amorphous InGaZnO4, In atom (neighbours O at 2.03, 2.12 and 2.21 Å; nearest metal Ga at 3.00 Å; 3.94 Å from the defect) with the most spin in its sphere at an O vacancy holding one H (charge 0; as H on metal; the missing O was bonded to 3 In and 1 Zn; nearest metals In at 2.1 Å, Zn at 2.3 Å, In at 2.5 Å, In at 2.8 Å and Ga at 3.0 Å) by r2SCAN (remark: not checked against measurements; a learned potential made the glass; this method's Ga and In couplings were 30 to 70% too small in two measured radicals; the isotropic part lacks core polarization; this form is never the stable one in HSE06) -> isotropic hyperfine constant A<sub>iso</sub> of ¹¹⁵In 6518 MHz, weakest principal hyperfine coupling to the indium-115 nucleus 6425 MHz, principal value of A(¹¹⁵In) with the second-largest magnitude 6429 MHz, largest-magnitude principal value of the ¹¹⁵In hyperfine tensor 6700 MHz